Simulation summary

At the rev-vdW-DF2 level, the surface step NH3* + I* ⟶ NH2* + HI* on θ-CuAl2(001) terminated by Al (remark: not checked against measurements) shows a reaction energy for separately adsorbed reactants and products of 1.05 eV. At the r2SCAN+rVV10 level, the reaction Cl* + H* → HCl(g) (recombinative desorption) at the two atoms of one dimer (Si-Cl and Si-H) on otherwise H-terminated Si0.25Ge0.75(001)-(2×1), coherently strained to Si (−3.0% strain) (2.36 nm² simulation cell) (remark: not checked against measurements; one random arrangement of the alloy) shows a net reaction energy to the desorbed, separated products of 3.03 eV.